{"compound": "C4FMo2NaTa2", "space_group": "P4/nmm, No. 129", "method": "r²SCAN", "magnetic moment per atom [Bohr magnetons per atom]": 0.00}
{"compound": "cubic NaF(100) deposited on cubic Y2Ti2O7(100)", "method": "r2SCAN+rVV10 with HSE06 band edges", "VBO (film − the substrate) [eV]": -2.65, "CBO (film − the substrate) [eV]": 1.69}
{"compound": "Be15Pt8Ta6", "space_group": "Fm-3m, No. 225", "method": "r²SCAN", "average volume per atom [Å³/atom]": 11.9}
{"compound": "ThCr2Si2-type Ir2Si2Y", "method": "r²SCAN", "exothermicity of the reaction with Mg(s) [eV per Mg atom]": 0.06, "first-step mass gain due to Mg uptake [%]": 9.2}